Computed values

| compound | symmetry | system | method | remark | result |
|---|---|---|---|---|---|
| Si2CN4 | Aea2 | Sr_Si center | HSE06 hybrid DFT | the host's gap may be too narrow | transition level above valence band (+4/+2) 0.65 eV; transition level below conduction band (+4/+2) 5.13 eV; transition level above valence band (-1/-2) 1.89 eV; transition level below conduction band (-1/-2) 3.89 eV |
| wurtzite GaN | P6_3mc | As_N-V_N associate, total magnetic moment 0 μB for q = +3 and 1 μB for q = +2, metastable configuration at q = +2 | HSE06 hybrid DFT | one charge is never the lowest (negative U) | transition level above valence band (+3/+2) 0.55 eV; transition level below conduction band (+3/+2) 2.67 eV |
| ZnTe | F-43m | P_Te-H_i associate, most stable geometry for each charge state | r2SCAN meta-GGA | the pair may not be bound; not checked against measurements | transition level above valence band (0/-2) 1.58 eV; pressure coefficient of the transition level's height above the valence band (0/-2) -28 meV/GPa; pressure coefficient of the transition level's depth below the conduction band (0/-2) 129 meV/GPa |
| CuAu-ordered GaAlAs2 | P-4m2 | Rh on Al's site, an ordered alloy | DD-RSH-CAM | less sure for a partly filled d or f shell | transition level above valence band (+1/0) 0.45 eV; transition level below conduction band (+1/0) 1.57 eV; transition level above valence band (0/-1) 0.78 eV; transition level below conduction band (0/-1) 1.23 eV |